InSb-IV (space group Cmcm), Ru substituting for In (site 1 of 2), 1 in 12; GGA-PBEsol; avg. dopant–NN distance (8 neighbors): 2.886 Å; lattice volume change on a per-atom basis: -2.158 %
cubic HfCa6O8 (space group Fm-3m); r²SCAN; electron effective mass m*: 0.70 m₀
monoclinic MoTiSe4 (space group Cm), neutral Se-on-Mo antisite defect (Se(Mo)), 36-atom cell, from the pure elements; vdW-DF-cx (remark: doubtful: it includes the strain energy of another functional's geometry); formation energy E_f: 2.99 eV
tetragonal Sn2Rh (space group I4/mcm), Ag-on-Rh substitution (Ag(Rh)), 1 in 8; PET-MAD-S 1.6 (machine-learned potential); substitutional energy: 1.52 eV
Mo7Cr (space group R-3m), Cu substituting for Cr, 1 in 4; HSE06 (remark: doubtful); substitutional energy: 0.05 eV
tetragonal Au4Pd2Sr (100) (space group I4/mmm), 3.5 Å film; HISS; electronic density of states near the Fermi level (within about 0.2 eV): 0.188 states/eV per atom
monoclinic InTlF3 (110) (space group C2/m), 4.2 Å film; r²SCAN; surface energy per unit area: 0.24 J/m2
tetragonal IrHfCa (space group P4/nmm), Ti-on-Hf substitution (Ti(Hf)), 1 in 8; HSE06 (remark: doubtful: it includes the strain energy of another functional's geometry); substitutional energy: 0.16 eV
chalcopyrite silver aluminum selenide, Na-on-Al substitution (Na(Al)), 10% Na; LMBJ; calculated largest gap near EF: 2.261 eV; calculated HOMO-LUMO gap: 0.000 eV; vs lab value: undoped AgAlSe2 (chalcopyrite, I-42d): band gap = 2.55 eV
cubic Cr4WSc (space group F-43m), neutral Cr-on-Sc antisite defect (Cr(Sc)), 24-atom cell, from the pure elements; r²SCAN+rVV10; formation energy E_f: 0.97 eV
triclinic Al3Ru5Ta2 (space group P-1), Hg-on-Al substitution (Hg(Al)) (site 1 of 2), 1 in 9; r²SCAN; electronic density of states near the Fermi level (within about 0.4 eV): 0.402 states/eV per atom
tetragonal RhSrGe2Si (space group I4mm), neutral Rh vacancy (V(Rh)), 45-atom cell, from the pure elements; PET-OMAD-S (machine-learned potential); formation energy E_f: 2.50 eV
hexagonal Al2Fe6B (space group P-62m), neutral Al-on-Fe antisite defect (Al(Fe)) (14-fold site), 27-atom cell, from the pure elements; PET-OMat-S (machine-learned potential); formation energy E_f: 0.14 eV
tetragonal Cr8Mo (101) (space group I4/mmm), 8.1 Å film; HSE06; calculated band-gap energy: 0.00 eV
monoclinic Ba2As5P (space group Cm); PET-OMat-S (machine-learned potential); bulk modulus K: 35 GPa
trigonal NaKPH (space group P3m1), Ba-on-K substitution (Ba(K)), 1 in 18; LDA; calculated largest gap near EF: 0.907 eV; calculated HOMO-LUMO gap: 0.000 eV
InCuAgHf, (110) slab, about 14 Å thick; LDA; electronic density of states near the Fermi level (within about 0.2 eV): 0.444 states/eV per atom
monoclinic Zn4Mg2S5Te (space group Cm); HSE06; calculated band-gap energy: 2.06 eV
BaCoF6 (space group R-3m), (11-20) surface, 7.3 Å film; GGA-PBEsol; calculated band-gap energy: 0.00 eV
rhombohedral KRb4H5 (11-20) (space group R-3m), 4.1 Å film; HSE06; electron affinity: 0.80 eV
V4AuC3 (space group P63/mmc), Ni substituting for Au, 25% Ni; r²SCAN+SOC; electronic density of states near the Fermi level (within about 0.4 eV): 0.576 states/eV per atom
orthorhombic Ga2BAs2Sb (100) (space group Imm2), 9.7 Å film; LDA; electron affinity: 4.39 eV
orthorhombic Zn5MgNi4Sr2 (space group Cmmm); BLYP; formation energy per atom: -0.30 eV atom⁻¹
AsP (space group P21/m), sheet, 3 layers; optB86b-vdW; electron affinity: 4.57 eV